We ran r²SCAN on the (101̄0) face of hexagonal Ni₅Sc (#191) (remark: on the ScNi side of (10−10), next to Ni and Sc) and found that its barrier to splitting adsorbed H2O in r2SCAN is 0.26 eV, its energy of H2O's fragments side by side in r2SCAN is -2.67 eV and its transition-state energy for splitting H2O in r2SCAN is -0.633 eV.
We ran r²SCAN on the (111) face of cubic Nb₃Ni (#223) (remark: on (111), nearest to Nb and Ni) and found that its barrier to splitting adsorbed H2O in r2SCAN is 0.31 eV, its energy of H2O's fragments side by side in r2SCAN is -2.15 eV and its transition-state energy for splitting H2O in r2SCAN is -0.72 eV.
We ran r²SCAN on the (111) face of β1-trinickel silicide (remark: on (111), next to Ni) and found that its barrier to splitting adsorbed H2O in r2SCAN is 0.80 eV, its barrier to splitting gaseous H2O in r2SCAN is 0.35 eV, its energy of H2O's fragments side by side in r2SCAN is -0.84 eV and its transition-state energy for splitting H2O in r2SCAN is 0.354 eV.
When the (010) face of orthorhombic Bi₂La₃Te (#71) is calculated with r²SCAN (remark: on (010), O next to La, H to Bi and La), the barrier to splitting adsorbed H2O in r2SCAN is 0.94 eV, the barrier to splitting gaseous H2O in r2SCAN is 0.17 eV and the transition-state energy for splitting H2O in r2SCAN is 0.17 eV.
When the (210) face of orthorhombic hafnium diarsenide (#62) is calculated with r²SCAN (remark: on (210), O next to Hf, H to As and Hf), the barrier to splitting adsorbed H2O in r2SCAN is 0.51 eV, the energy of H2O's fragments side by side in r2SCAN is -1.26 eV and the transition-state energy for splitting H2O in r2SCAN is -0.562 eV.
We ran r²SCAN on the (11-20) surface of Ba3ScSb3 (R3c) (remark: on (11−20), O next to Ba, H to Ba and Sb) and found that its barrier to splitting adsorbed H2O in r2SCAN is 0.32 eV and its transition-state energy for splitting H2O in r2SCAN is -0.636 eV.
When the (110) face of cubic Os₂TaTi (#225) is calculated with r²SCAN (remark: on (110), O next to Ta, H to Os and Ta), the barrier to splitting adsorbed H2O in r2SCAN is 0.29 eV and the transition-state energy for splitting H2O in r2SCAN is -0.744 eV.
We ran r²SCAN on the (0001) face of hexagonal Co₃InSn₂ (#191) (remark: on (0001), O next to Co and Sn, H to Co) and found that its barrier to splitting adsorbed H2O in r2SCAN is 0.70 eV, its barrier to splitting gaseous H2O in r2SCAN is 0.47 eV and its transition-state energy for splitting H2O in r2SCAN is 0.474 eV.
When the (001) face of tetragonal CdTi (#129) is calculated with r²SCAN (remark: on (001), nearest to Cd), the barrier to splitting adsorbed H2O in r2SCAN is 1.06 eV, the barrier to splitting gaseous H2O in r2SCAN is 0.78 eV and the transition-state energy for splitting H2O in r2SCAN is 0.784 eV.
We ran r²SCAN on the (101̄4) face of rhombohedral CHfNTi (#160) (remark: on the second side of (10−14), O next to Hf, H to C and Hf) and found that its barrier to splitting adsorbed H2O in r2SCAN is 0.21 eV and its transition-state energy for splitting H2O in r2SCAN is -0.589 eV.
When the (10-10) surface of HgTi3N2 (P63/mmc) is calculated with r²SCAN (remark: on (10−10), next to Ti), the barrier to splitting adsorbed H2O in r2SCAN is 0.29 eV, the energy of H2O's fragments side by side in r2SCAN is -3.13 eV and the transition-state energy for splitting H2O in r2SCAN is -0.622 eV.
We ran r²SCAN on the (001) face of orthorhombic Be₃Ga₂Nb₃ (#63) (remark: on (001), O next to Be, H to Nb) and found that its barrier to splitting adsorbed H2O in r2SCAN is 0.33 eV and its transition-state energy for splitting H2O in r2SCAN is -0.663 eV.
When the (111) face of cubic Ni₄PdZr (#216) is calculated with r²SCAN (remark: on the Pd side of (111), O next to Ni and Zr, H to Pd), the barrier to splitting adsorbed H2O in r2SCAN is 0.39 eV and the transition-state energy for splitting H2O in r2SCAN is -0.318 eV.
When the (001) surface of Zr3GeSi (Cmmm) is calculated with r²SCAN (remark: on the Zr side of (001), next to Zr), the barrier to splitting adsorbed H2O in r2SCAN is 0.03 eV, the transition-state energy for splitting H2O in r2SCAN is -0.939 eV and the energy of H2O's fragments side by side in r2SCAN is -3.55 eV.
When the (211) face of cubic tantalum (#229) is calculated with r²SCAN (remark: on (211)), the barrier to splitting adsorbed H2O in r2SCAN is 0.19 eV, the transition-state energy for splitting H2O in r2SCAN is -0.745 eV and the energy of H2O's fragments side by side in r2SCAN is -3.17 eV.
When the (100) face of rocksalt titanium carbide (#225) is calculated with r²SCAN (remark: on (100), O next to Ti, H to C and Ti), the barrier to splitting adsorbed H2O in r2SCAN is 0.54 eV and the transition-state energy for splitting H2O in r2SCAN is -0.03 eV.
When the (112̄6) face of rhombohedral Au₆Sr₂Zn₃ (#167) is calculated with r²SCAN (remark: on (11−26), O next to Sr, H to Au), the barrier to splitting adsorbed H2O in r2SCAN is 0.54 eV, the energy of H2O's fragments side by side in r2SCAN is -1.01 eV and the transition-state energy for splitting H2O in r2SCAN is -0.243 eV.
We ran r²SCAN on the (111) surface of Cu15Si4 (I-43d) (remark: on the Cu side of (111), next to Cu) and found that its barrier to splitting adsorbed H2O in r2SCAN is 1.10 eV, its barrier to splitting gaseous H2O in r2SCAN is 0.47 eV, its energy of H2O's fragments side by side in r2SCAN is -0.86 eV and its transition-state energy for splitting H2O in r2SCAN is 0.466 eV.
We ran r²SCAN on the (103) face of tetragonal Cu₂Ge₂Tm (#139) (remark: on (103), O next to Tm, H to Ge and Tm) and found that its barrier to splitting adsorbed H2O in r2SCAN is 0.71 eV, its transition-state energy for splitting H2O in r2SCAN is -0.23 eV and its energy of H2O's fragments side by side in r2SCAN is -0.88 eV.
We ran r²SCAN on the (111̄) face of monoclinic CuSb₃Sn₂ (#9) (remark: on the Sb side of (11−1), O next to Sn, H to Sb) and found that its barrier to splitting adsorbed H2O in r2SCAN is 0.81 eV, its barrier to splitting gaseous H2O in r2SCAN is 0.22 eV, its energy of H2O's fragments side by side in r2SCAN is -0.25 eV and its transition-state energy for splitting H2O in r2SCAN is 0.222 eV.
When the (110) face of cubic uranium antimonide (#221) is calculated with r²SCAN (remark: on (110), nearest to Sb and U), the barrier to splitting adsorbed H2O in r2SCAN is 0.76 eV, the energy of H2O's fragments side by side in r2SCAN is -0.63 eV and the transition-state energy for splitting H2O in r2SCAN is -0.115 eV.
When the (110) face of Heusler Co₂FeGa is calculated with r²SCAN (remark: on (110), nearest to Co and Fe), the barrier to splitting adsorbed H2O in r2SCAN is 0.58 eV, the barrier to splitting gaseous H2O in r2SCAN is 0.17 eV, the energy of H2O's fragments side by side in r2SCAN is -0.99 eV and the transition-state energy for splitting H2O in r2SCAN is 0.167 eV.
We ran r²SCAN on the (311̄) face of monoclinic C₃Hf₂Ti₂ (#12) (remark: on (31−1), O next to Hf, H to C and Hf) and found that its barrier to splitting adsorbed H2O in r2SCAN is 0.26 eV and its transition-state energy for splitting H2O in r2SCAN is -0.545 eV.
We ran r²SCAN on the (001) face of tetragonal Ba₈Bi₄O₃ (#139) (remark: on the Ba side of (001), O next to Ba, H to Ba and Bi) and found that its barrier to splitting adsorbed H2O in r2SCAN is 0.89 eV, its barrier to splitting gaseous H2O in r2SCAN is 0.27 eV and its transition-state energy for splitting H2O in r2SCAN is 0.271 eV.